Simulation summary

ωB97M-V//r2SCAN+rVV10 gives the reaction HfCl4 → HfCl3* + Cl* at a full inhibitor layer of butanethiol (bound by BuSH → C4H9S* + H*; 0.7 per nm²) on dried amorphous SiO2, with strained, exposed Si and 1.4 free OH per nm² (1.45 nm² cell) (remark: not checked against measurements; one patch of a glass that a learned potential made; the slab has a lower form) a reaction energy (from the separated reactants to the adsorbed products) of -1.23 eV.
r2SCAN + T-matrix and Boltzmann transport predicts that Cu on Mg's site in MgO (Fm-3m) (charge -1, no free-carrier scattering, 1e20 defects/cm³) (remark: this method missed its lab check on dopants that give free carriers; the defect's scattering is probably a little low) has a lattice thermal conductivity at 300 K (free paths limited by boundaries to 20 nm) of 17.5 W/(m K), a lattice thermal conductivity at 300 K (free paths limited by boundaries to 100 nm) of 27.4 W/(m K) and a lattice thermal conductivity at 300 K (free paths limited by boundaries to 1000 nm) of 35.8 W/(m K).
r2SCAN+rVV10//rev-vdW-DF2 gives Si-terminated HfSi(210) (lattice constants b < c < a) with adsorbed SiI₂OCH₃ (remark: the same calculation in rev-vdW-DF2 missed its lab check) a formation energy (against CH4(g), H2O(g), SiH4(g), HI(g) and H2(g)) of -3.51 eV.
r2SCAN+rVV10 predicts that the reaction Si2H6(g) → SiH3* + SiH3* (dissociative adsorption) at the two atoms of one dimer (bare Si and bare Si) on H-precovered Si₀.₅Ge₀.₅(001)-(2×1), reaction site excepted (2.46 nm² slab cell) (remark: this method missed its lab check on barriers; one random arrangement of the alloy) has an activation barrier (from the adsorbed state) of 0.44 eV, a transition-state energy (relative to the separated reactants) of 0.00 eV, a reverse barrier of 2.64 eV and an overall barrier (largest rise from any state to a later one) of 0.44 eV.
LAK on r2SCAN geometries gives a Ga atom (bonded to 4 O at 1.82 to 1.87 Å) (the lower in coupling of 2 such) in amorphous mixed oxide of indium, gallium and zinc in the atomic proportions 1:1:2 (pristine, quenched model 6) (remark: such values missed their lab check; a learned potential made the glass) a quadrupole coupling C_Q of ⁷¹Ga of -6.1 MHz.
rev-vdW-DF2 predicts that CCHCHCCCH2CC adsorbed on Ir(211) has a net Bader charge on the adsorbate of -0.88 e, a work function change on adsorption (one adsorbate per 1.09 nm²) of -0.85 eV and a highest harmonic wavenumber of the adsorbate of 3096 cm-1.
ωB97X-D3(BJ) gives gaseous W(NtBu)2(NMe2)2⁻ (doublet, anion of: bis(tert-butylimido)bis(dimethylamido)tungsten (BTBMW)) a zero-point energy of 11.289 eV.
scalar-relativistic PBE0 predicts that the isolated neutral O–P diatomic system (lowest state found, referenced to the free atoms) (remark: not checked against measurements) has an interaction energy (0.8 Å apart) of 67.98 eV, an interaction energy (0.9 Å apart) of 34.24 eV, an interaction energy (1 Å apart) of 14.78 eV, an interaction energy (1.1 Å apart) of 3.912 eV, an interaction energy (1.2 Å apart) of -1.892 eV and an interaction energy (1.3 Å apart) of -4.739 eV.
GGA-PBEsol gives GaN in the NaCl (B1) structure containing 33.3% scandium on the metal sites (zero stress, one Ga₃₂Sc₁₆N₄₈ special quasirandom structure (SQS)) (remark: the same calculation in r2SCAN+rVV10 missed its lab check) an energy relative to the wurtzite phase of 305.8 meV per formula unit.
HSE06 on r2SCAN geometries gives an In atom (bonded to 6 O; 2.70 Å from the defect) at interstitial H (charge +1; as a hydroxyl; nearest metals Zn at 2.3 Å, In at 2.6 Å, In at 2.7 Å, In at 2.7 Å and Zn at 3.0 Å) in amorphous mixed oxide of indium, gallium and zinc in the atomic proportions 5:1:3 (remark: such values missed their lab check, which had only other elements; a learned potential made the glass) a quadrupole coupling C_Q of ¹¹⁵In of -115 MHz.
RPBE predicts that P_Si in WSi₂ (tungsten silicide) (I4/mmm) (remark: not checked against measurements) has a formation energy relative to that of P's most stable site (extreme W-rich limit, where a native defect costs no energy) of 0.00 eV, a formation energy relative to that of P's most stable site (extreme Si-rich limit, where a native defect costs no energy) of 0.00 eV and a formation energy relative to that of P's most stable site (chemical potentials midway between their two extremes) of 0.00 eV.
ωB97M-V//ωB97X-D3(BJ) gives gaseous SeO2 (name: selenium dioxide) a change in the cation's energy on relaxing from the neutral's geometry of -0.27 eV and a change in the anion's energy on relaxing from the neutral's geometry of -0.24 eV.
RPBE//r2SCAN+rVV10 predicts that MoO2Cl2 adsorbed on bare Mo(110) (1.12 nm² cell) (remark: not checked against measurements; a structure isn't fully relaxed; the adsorbed molecule has a nearly broken bond) has a molecular adsorption energy (negative if bound) of -2.46 eV.
r2SCAN-D4//ωB97X-D3(BJ) predicts that the splitting of a free RuI(CO) molecule into neutral Ru(CO) and I fragments (remark: not checked against measurements; includes a large, rough spin-orbit shift; a ground state's spin is unsure) has a bond dissociation energy at 0 K of 2.48 eV.
RPBE//rev-vdW-DF2 gives dissociation of adsorbed SiI₃CH₃ into SiI₂CH₃* and I* on Si-terminated TaSi₂(101̄2) (remark: the reactant is unbound in this method, so this means little) an activation barrier from the adsorbed reactant of 0.30 eV.
r²SCAN predicts that an O atom (bonded to 3 In and 1 Ga; 3.56 Å from the defect) at an O vacancy holding one H (charge +1; as H on metal; the missing O was bonded to 2 In and 1 Ga; nearest metals Ga at 1.9 Å, In at 2.3 Å, In at 2.6 Å, Zn at 2.8 Å and In at 3.1 Å) in a-InGaZnO₄ (cooling rate 270 K/ps) (remark: not checked against measurements; a learned potential made the glass; without the cell's charged background, about 0.2 eV higher per unit of positive charge; with the core hole its sign may differ) has an initial-state O 1s binding-energy shift (relative to its element's mean in the defect-free film) of 0.56 eV and an initial-state O 1s binding-energy shift (relative to the same atom without the defect) of 0.16 eV.